First-principles data

Formula	Space group	Theory	Result
HgZn₆S₇	R3m	PET-OMat-S+D3(BJ) (machine-learned potential)	stiffness matrix element C44 26.46 GPa; VRH Poisson's ratio 0.317; polycrystalline longitudinal sound velocity 4.844 km s⁻¹; S-wave velocity of the polycrystalline material 2.509 km s⁻¹; Debye temperature (elastic) 306.7 K
Be4CdSe2Te3	R3m	PET-OMat-S (machine-learned potential)	stiffness matrix element C44 27.64 GPa; VRH Poisson's ratio 0.254; polycrystalline longitudinal sound velocity 4.412 km s⁻¹; S-wave velocity of the polycrystalline material 2.534 km s⁻¹; Debye temperature (elastic) 295.0 K
Mg₂SnTe₃	P3̄m1	HSE06	stiffness matrix element C44 32.38 GPa; VRH Poisson's ratio 0.260; polycrystalline longitudinal sound velocity 3.976 km s⁻¹; S-wave velocity of the polycrystalline material 2.265 km s⁻¹; Debye temperature (elastic) 246.1 K
Ag3TlGa2Se6	I-4	PET-MAD-S 1.6 (machine-learned potential)	stiffness matrix element C44 21.01 GPa; VRH Poisson's ratio 0.361; polycrystalline longitudinal sound velocity 3.462 km s⁻¹; S-wave velocity of the polycrystalline material 1.613 km s⁻¹; Debye temperature (elastic) 182.0 K
TiPtS2Se2	P-3m1	rev-vdW-DF2	stiffness matrix element C44 16.81 GPa; VRH Poisson's ratio 0.253
GaAl2B2As5	R3m	PET-MAD-S 1.6 (machine-learned potential)	stiffness matrix element C44 51.25 GPa; VRH Poisson's ratio 0.226; theoretical Vickers hardness (Hv, empirical model) 8.653 GPa; polycrystalline longitudinal sound velocity 5.983 km s⁻¹; S-wave velocity of the polycrystalline material 3.559 km s⁻¹; Debye temperature (elastic) 439.0 K
Mg₂RuAl	P6₃/mmc	PET-OMAD-S (machine-learned potential)	stiffness matrix element C44 43.17 GPa; VRH Poisson's ratio 0.306; polycrystalline longitudinal sound velocity 5.734 km s⁻¹; S-wave velocity of the polycrystalline material 3.033 km s⁻¹; Debye temperature (elastic) 390.1 K
FeCo2Ni9	P4/mmm	r2SCAN	stiffness matrix element C44 136.8 GPa; largest atomic spin magnetic moment 3.190 μB; orbital magnetic moment μL of the most magnetic species 0.053 μB
Ti₄FeCo₃	P4/mmm	EAM (force field)	stiffness matrix element C44 89.27 GPa; VRH Poisson's ratio 0.371; polycrystalline longitudinal sound velocity 5.406 km s⁻¹; S-wave velocity of the polycrystalline material 2.451 km s⁻¹; Debye temperature (elastic) 340.2 K
Li₃AgSc₈Ni₄	I4/mmm	PET-OMat-S (machine-learned potential)	stiffness matrix element C44 35.06 GPa; VRH Poisson's ratio 0.279; polycrystalline longitudinal sound velocity 4.995 km s⁻¹; S-wave velocity of the polycrystalline material 2.766 km s⁻¹; Debye temperature (elastic) 347.1 K
TiP	Fm3̄m	r2SCAN	stiffness matrix element C44 64.42 GPa; VRH Poisson's ratio 0.242; polycrystalline longitudinal sound velocity 7.870 km s⁻¹; S-wave velocity of the polycrystalline material 4.590 km s⁻¹; Debye temperature (elastic) 608.3 K
V₄Mn	I4/m	MACE-MPA-0 (machine-learned potential)	stiffness matrix element C44 61.15 GPa; VRH Poisson's ratio 0.335; polycrystalline longitudinal sound velocity 6.770 km s⁻¹; S-wave velocity of the polycrystalline material 3.371 km s⁻¹; Debye temperature (elastic) 482.4 K